With r²SCAN+rVV10, we obtain for a capacitor at V = 0 (film: wurtzite Al0.67Sc0.33N (0001), both electrodes: TiN (111) with Ti termination) (8 cation planes thick, ordered alloy with zigzag chains of the rarer cation, rock-salt TiN strained to fit the film, single domain, with 1/3 O added for each outermost cation at its top interface, polarized toward the top interface) (remark: not checked against measurements; the electrode is strained by up to 5.6%) an out-of-plane zero-field polarization of the structure in the film's middle (counted from the layered hexagonal structure) of 111.0 μC/cm², an electric displacement field in the film's middle of 113.7 μC/cm² and an out-of-plane strain in the film's middle (relative to the bulk at the same in-plane lattice) of 0.7 %.

With PBEsol on HSE06 geometries, we obtain for a nearest-neighbor S_C–V_Si pair in 4H-SiC (4H polytype, charge -1, spin 1/2, on the hexagonal site of C and the quasi-cubic site of Si, about C1 symmetry, nucleus: S with 3 Si at 2.16 to 2.18 Å, part of the defect, 3.02 Å from the atom with the most spin) (remark: the isotropic part lacks core polarization) an isotropic ³³S hyperfine coupling a of 0.38 MHz and an axial ³³S hyperfine coupling b (A∥ = a + 2b) of 1.28 MHz.

Calculations on the intermediate in the aqueous cleavage of the Zn-O bond of Zn(OH)(H2O)2-OIn(OH)2(H2O) (a cluster model of an oxide of In, Ga, Zn or Sn, such as IGZO or ITO) by HF2⁻ (3 further explicit waters, etchant at 1 mol/L, a path on which the metal first binds the new group; at this point: with the bond whole and a new group other than water on the metal) with B3LYP-D4/C-PCM yield a Zn-O distance (bond to the leaving group) of 2.004 Å, a Zn-F distance (new bond) of 1.916 Å and an angle between the new bond and the bond to the leaving group of 112 degrees.

Calculations on a surface Hf atom (bonded to 6 O and H; 1.4 Å below the adsorbate-free surface's top heavy atom) beside intact adsorbed SiH2(NHtBu)2 on HfO2(-111) (monoclinic, clean surface) (coverage 0.76 per nm²) with PBEsol ΔSCF on r²SCAN+rVV10 geometries (remark: its lab check passed, but had no case like this; its calibration, in a metal, may not carry over; at best metastable, as a reacted form is lower; less sure for a transition metal in a compound) yield a core-level Hf 4f7/2 binding energy (from the vacuum level of the adsorbate-free surface, calibrated to one measured line) of 21.27 eV.

Calculations on interstitial Ar in BN (space group F-43m) with r2SCAN yield a distance from the Ar atom to its nearest neighbour, N (charge +2) of 1.69 Å, a distance from the Ar atom to its nearest neighbour, B (charge +1) of 1.57 Å, a distance from the Ar atom to its nearest neighbour, B (charge 0) of 1.48 Å and a distance from the Ar atom to its nearest neighbour, B (charge -2) of 1.57 Å.

With harmonic transition-state theory on r²SCAN+rVV10//rev-vdW-DF2, we obtain for CH3F(a) → CH3(a) + F(a) on the Si-terminated (110) face of Mo5Si3 (remark: the same calculation in rev-vdW-DF2 missed its lab check on barriers; a structure isn't fully relaxed) a log10 of the forward rate constant in s⁻¹ (200 °C) of 6.9, a log10 of the forward rate constant in s⁻¹ (300 °C) of 7.9, a log10 of the forward rate constant in s⁻¹ (400 °C) of 8.5, a log10 of the backward rate constant in s⁻¹ (300 °C, per site at unit coverages) of -8.7 and a log10 of the reaction probability per collision from the gas (300 °C) of -4.1.

Calculations on V_O near the SiO2/GaN(1-100) interface (0.7 Å into the amorphous SiO2 from interface 1, total charge 0, reaction: the O vacancy + H2 → 2 H on its cations) with HSE06 + transition-state theory with a kT/h prefactor (remark: one path at one site in one model; an end point may not be fully relaxed; the end differs between HSE06 and r2SCAN; not checked against measurements) yield a log10 of the zero-point-corrected reverse rate per second (at 125 °C) of 0.4 and a log10 of the zero-point-corrected reverse rate per second (at 400 °C) of 5.7.

With PBEsol on HSE06 geometries, we obtain for a vanadium dopant on an In site in bixbyite In2O3 (charge +1, spin 1/2, on the In site with 6 O at a mean 2.19 Å, about C2 symmetry, nucleus: In with 6 O at 2.15 to 2.35 Å, 3.37 Å from the atom with the most spin, mean of 2 alike) a quadrupole coupling eQVzz/h of ¹¹⁵In of 206 MHz and a net spin on the atom (in its Voronoi cell) of 0.003 electrons.